tetragonal Hf₂Rh₂Au (space group P4/mbm, no. 127)
functional: optB86b-vdW
remark: doubtful
density of states within about 0.2 eV of the Fermi energy: 0.774 states/eV per atom

La3ZnIn2 (space group P4/mmm)
functional: vdW-DF3-opt1
density of states within about 0.2 eV of the Fermi energy: 0.927 states/eV per atom

Sc2FeAg (space group P4/mmm), (110) surface, 6.6 Å film
functional: GGA-PBEsol
remark: doubtful
density of states within about 0.2 eV of the Fermi energy: 1.132 states/eV per atom

tetragonal SrIrSi (space group P4/nmm, no. 129), (100) surface plane, 6.1 Å thick film
functional: GGA-PBEsol
density of states within about 0.2 eV of the Fermi energy: 0.495 states/eV per atom

TaRh2 (space group Cmcm), (001) surface, 5.8 Å film
functional: HISS
density of states within about 0.2 eV of the Fermi energy: 0.520 states/eV per atom

MgSc3Zn (space group Cmcm), (001) surface, 9.4 Å film
functional: GGA-PBEsol
density of states within about 0.2 eV of the Fermi energy: 1.299 states/eV per atom

orthorhombic Ni₂AgSn (space group Ama2, no. 40), (100) surface plane, 8.8 Å thick film
functional: WC
density of states within about 0.2 eV of the Fermi energy: 0.768 states/eV per atom

orthorhombic Hf₂Zn₂Ga (space group Cmmm, no. 65)
functional: HSE12+SOC
density of states within about 0.2 eV of the Fermi energy: 0.293 states/eV per atom

Ag4Sn2Se5 (space group R-3m), (10-11) surface, 3.6 Å film
functional: HSE
density of states within about 0.2 eV of the Fermi energy: 0.482 states/eV per atom

Au₅Cu, (010) surface slab, ~8 Å thick ({11-20} of the parent hexagonal lattice)
functional: r²SCAN
density of states within about 0.2 eV of the Fermi energy: 0.310 states/eV per atom

rhombohedral Pd₃S₂ (space group R32, no. 155), (101̄1) surface plane, 17.5 Å thick film
functional: TM
density of states within about 0.2 eV of the Fermi energy: 0.409 states/eV per atom

tetragonal Pt₃Ni₅ (space group P4/mmm, no. 123), (110) surface plane, 3.8 Å thick film
functional: GGA-PBEsol
remark: doubtful
density of states within about 0.2 eV of the Fermi energy: 1.643 states/eV per atom

tetragonal Co₂ZnAl₃ (space group P4/mmm, no. 123), (110) surface plane, 4.0 Å thick film
functional: GGA-PBEsol
remark: doubtful
density of states within about 0.2 eV of the Fermi energy: 0.774 states/eV per atom
spin polarization near the Fermi level: -33.97 %

monoclinic AgAuS₂ (space group C2/m, no. 12), (010) surface plane, 3.6 Å thick film
functional: HISS
density of states within about 0.2 eV of the Fermi energy: 0.520 states/eV per atom

orthorhombic Ti₃Ir₂NiIn₂Al (space group Amm2, no. 38)
functional: BLYP
density of states within about 0.2 eV of the Fermi energy: 0.401 states/eV per atom

YAuAgIn, (110) surface slab, ~10 Å thick
functional: r²SCAN
density of states within about 0.2 eV of the Fermi energy: 0.508 states/eV per atom

tetragonal SrMg₄ (space group I4/m, no. 87), (110) surface plane, 10.2 Å thick film
functional: r²SCAN
density of states within about 0.2 eV of the Fermi energy: 0.725 states/eV per atom

VPd2Cu, (110) film, about 8 Å thick
functional: r²SCAN
density of states within about 0.2 eV of the Fermi energy: 0.828 states/eV per atom

hexagonal CaLaPd₄Ga₂ (space group P6̄m2, no. 187)
functional: HSE
density of states within about 0.2 eV of the Fermi energy: 0.425 states/eV per atom

tetragonal TiV₃ (space group P4/nmm, no. 129), (101) surface plane, 8.7 Å thick film
functional: HSE03
density of states within about 0.2 eV of the Fermi energy: 0.970 states/eV per atom

rock-salt PuSb, (001) surface plane, 15.4 Å thick film
functional: r²SCAN
density of states within about 0.2 eV of the Fermi energy: 1.169 states/eV per atom
spin polarization near the Fermi level: 94.59 %
largest single-site spin moment (m_max): 5.140 μ_B

PtPd2Te3Se3 (space group P3m1)
functional: BEEF-vdW
density of states within about 0.2 eV of the Fermi energy: 0.457 states/eV per atom

orthorhombic IrPdSi₂ (space group Pmc2₁, no. 26), (010) surface plane, 18.2 Å thick film
functional: r²SCAN
density of states within about 0.2 eV of the Fermi energy: 0.205 states/eV per atom

PtAg5 (space group P-62m), (10-10) surface, 17.0 Å film
functional: GGA-PBEsol
density of states within about 0.2 eV of the Fermi energy: 0.301 states/eV per atom